Formula; Space group; Method; Result
Sc2TeSe; P-6m2; r²SCAN; "mean density of states in a window of roughly ±0.2 eV centred on EF 0.666 states/eV per atom; ⟨vF⟩ 2.878 10⁵ m/s; direction-averaged Drude plasma frequency 2.785 eV; in-plane Drude plasma frequency 2.642 eV; ωp ∥ c 3.053 eV; (ρλ)_avg over directions 23.36 10⁻¹⁶ Ω m²"
Mg2Sn2PAs3; C2; PET-OMAD-S (machine-learned potential); ΔHf -0.27 eV atom⁻¹